First-principles data

crystal	symmetry	case	method	remark	volume [Å³/atom]
SrLaAg2Si2	P-3m1	-	HSE06	-	24.5
Li2AgBiBr6	R3	(0001) plane strained biaxially by +2%	LDA	-	25.7
Cd2HgS3	P63mc	-	LDA	-	24.5
VMnF6	R-3	-	PET-OMat-S (machine-learned potential)	not the ground state	14.9
In5GaS8	I-4	+2% [110] uniaxial strain	r2SCAN+D3(BJ)-ATM	-	23.2
α-O	-	-	rVV10	-	17.3
W2InSi3	P4mm	-	LDA	-	14.7
ScRhSe	F-43m	-	r2SCAN	-	18.5
BaCu2O3	Cmmm	-	HSE06	-	15.0
Mg3Te2S	Cc	(001) plane strained biaxially by -1.5%	LDA	-	28.0
Hf3S2Se3Te	P3m1	(0001) plane strained biaxially by -1.6%	HSE06+D3(BJ)	-	23.0
Sn5Ge2Si3	Imm2	-	MACE-MPA-0 (machine-learned potential)	-	27.9
WSeTe	P-3m1	-	optB88-vdW	-	24.4
Al7As5Sb2	I-4m2	-	r2SCAN	-	24.7
Cu4Sb	I4/m	-	HSE12	-	14.2
SnSi7C8	F-43m	-	PBEsol	-	11.0